Computed values

reaction Cu(hfac)(cod)* → Cu(hfac)* + cod* on Al-terminated θ-CuAl2(001) precovered with 15.9 Al per nm², 1.83 nm² cell, cod: 1,5-cyclooctadiene, hfac: hexafluoroacetylacetonate by RPBE//rev-vdW-DF2 (remark: the saddle has no imaginary mode on a rigid slab; the surface itself rearranges) => energy of the activated complex relative to the reactant in the gas phase -0.25 eV
splitting of surface-bound CH3OH into surface-bound CH2OH and one hydrogen adatom on rhodium (111) precovered with methylcyclopentadienyl at an areal density of 1.9 nm⁻², 1.57 nm² cell by rev-vdW-DF2 (remark: this method missed its lab check on clean surfaces' barriers; any barrier to entering the layer is left out) => energy of the activated complex relative to the reactant in the gas phase 0.09 eV
elementary step HCHO* → HCO* + H* on PF3-covered Mo(110) with 3.6 preadsorbed PF3 per nm², 1.12 nm² cell by RPBE//rev-vdW-DF2 (remark: any barrier to entering the layer is left out) => energy of the activated complex relative to the reactant in the gas phase -1.27 eV
conversion of adsorbed CH3CH(CH3)OH to adsorbed CH3C(CH3)OH plus adsorbed hydrogen on Ru(0001) covered beforehand by 0.6 p-cymene per nm², 1.59 nm² cell, cymene: p-cymene by rev-vdW-DF2 (remark: this method missed its lab check on clean surfaces' barriers; any barrier to entering the layer is left out) => energy of the activated complex relative to the reactant in the gas phase -0.01 eV
reaction MoH2Cp2* → MoHCp2* + H* on Si-terminated tetragonal MoSi2(112) precovered with 3.6 N(CH3)2 per nm², 1.65 nm² cell by RPBE//rev-vdW-DF2 (remark: any barrier to entering the layer is left out) => energy of the activated complex relative to the reactant in the gas phase 3.25 eV
HCHO* dissociation to HCO* + H* on Cl/Ir(111) with 7.8 Cl atoms/nm², 1.03 nm² cell by optB88-vdW//rev-vdW-DF2 (remark: the same calculation in rev-vdW-DF2 missed its lab check on clean surfaces' barriers; the layer rearranges into a higher form than its reference, and a lower one may exist; the search may have missed a lower arrangement of the layer; any barrier to entering the layer is left out) => energy of the activated complex relative to the reactant in the gas phase 0.02 eV
reaction Al(CH3CH(CH2)CH3)3* → Al(CH3CH(CH2)CH3)2* + CH3CH(CH2)CH3* on Al/Ni-terminated NiAl(110) precovered with 1.2 acac per nm², 1.64 nm² cell, acac: acetylacetonate by RPBE//rev-vdW-DF2 (remark: the saddle has no imaginary mode on a rigid slab; the top lies below the separated reactants or products) => energy of the activated complex relative to the reactant in the gas phase 1.24 eV
adsorbed SiH3CH3 → adsorbed SiH2CH3 + adsorbed H on Co/Si-terminated CoSi(100) bearing 0.6 iPr-dad ligands per nm², 1.56 nm² cell, iPr-dad: 1,4-diisopropyl-1,4-diazabutadiene by r2SCAN+rVV10//rev-vdW-DF2 (remark: the same calculation in rev-vdW-DF2 missed its lab check on clean surfaces' barriers; the slab's lower magnetic state isn't used) => energy of the activated complex relative to the reactant in the gas phase -1.19 eV
C54-TiSi2(111) surface step SiH2Cl2(a) → SiHCl2(a) + H(a) (Si-terminated, 4.4 CH3CH(CH3)O/nm² preadsorbed), 1.36 nm² cell by optB88-vdW//rev-vdW-DF2 (remark: the same calculation in rev-vdW-DF2 missed its lab check on clean surfaces' barriers; the layer has a lower arrangement that the search missed; the surface itself rearranges; counts from the reactant's rearranged layer; the top may be too high, as its layer is in a higher form than the reactant's; the search may have missed a lower arrangement of the layer; getting through the layer probably has a higher barrier) => energy of the activated complex relative to the reactant in the gas phase 0.87 eV
dissociation of adsorbed SiCl4 into SiCl3* and Cl* on Si-terminated WSi2(112) (tetragonal phase) bearing 9.6 CO per nm², 1.24 nm² cell by rev-vdW-DF2 (remark: this method missed its lab check on clean surfaces' barriers; the layer has a lower arrangement that the search missed; the barrier may be too high, as the path starts above the reactants' lowest state; the surface itself rearranges; counts from the reactant's rearranged layer; the top may be too high, as its layer is in a higher form than the reactant's; the search may have missed a lower arrangement of the layer; may include a further rebuilding of the surface; the layer is metastable; the barrier may be too low, as DFT didn't follow the whole path) => energy of the activated complex relative to the reactant in the gas phase 1.29 eV